Computed values

PBEsol ΔSCF on r2SCAN+rVV10 geometries run on fluorinated monoclinic HfO2(-111), with 18.3 F per nm², F atom (bonded to W; F-W 1.82 Å) of intact adsorbed WF6, coverage 0.76 per nm² (remark: not checked against measurements; the surface is metastable, as it has a lower form; a bond of the surface opens; less sure, as electrons probably drifted into a level that the hole pulls down) finished: core-level F 1s binding-energy shift (relative to F bonded to W in gaseous WF6) = 0.36 eV